DFT results

When orthorhombic VMoPt4 [Pmmm] is calculated with GGA-PBEsol, the volume is 14.5 Å³ per atom.
When a neutral vacancy on the K sublattice (V_K) in orthorhombic K2BaCuN6O12 [Fmmm] (44-atom supercell) is calculated with r²SCAN, the mean outward shift of the defect site's first shell of neighbours is 0.203 Å and the largest shift of a host atom is 0.286 Å.
We ran GGA-PBEsol on a (110)-oriented surface of tetragonal Co2CuAl4 [I4/mmm] (9.8 Å thin film) and found that its density of states within about 0.2 eV of the Fermi level is 0.933 states/eV per atom, its spin polarisation near the Fermi level is -40.65 % and its largest spin moment on one atom is 1.039 μB.
When PdWP2 [P63/mmc] is calculated with GGA-PBEsol (remark: without LO-TO splitting), the highest zone-center phonon is 393 cm⁻¹.